First-principles data

r²SCAN run on wurtzite GaN [P63mc], B on Ga's site next to interstitial N, charge 0, Cs symmetry, local vibrational mode: the 9th highest of 10, in a phonon gap finished: fractional contribution to the kinetic energy of the mode from one nitrogen atom located 1.66 Å from the defect boron = 0.35, fraction of the mode's kinetic energy localized on the defect's B atom = 0.13, fraction of the mode's kinetic energy localized on the defect's N atom = 0.09, fraction of the mode's kinetic energy on an N atom 1.64 Å from the defect's B (larger fraction of 2 such atoms) = 0.09, mode kinetic energy fraction on N at 1.64 Å from the defect B atom (lower value of 2 such neighbors) = 0.09, fraction of the mode's kinetic energy on a Ga atom 2.17 Å from the defect's N atom = 0.06